Calculated properties

Ge-doped tetragonal Hf₀.₅Zr₀.₅O₂ (P42/nmc) with 9.38% of the cation sites substituted, no applied stress, one SQS realization with cell contents Zr₁₅Hf₁₄Ge₃O₆₄ / DFT (LDA) (remark: not checked against measurements) / tr(ε∞)/3 5.33
yttrium and cerium co-doped monoclinic Hf₀.₅Zr₀.₅O₂ (P21/c) on 6.25% and 3.12% of cation sites respectively, with 1.56% of O sites vacant for charge compensation, no applied stress, one SQS realization with cell contents Zr₁₅Hf₁₄Y₂CeO₆₃ / DFT (LDA) (remark: not checked against measurements) / tr(ε∞)/3 5.13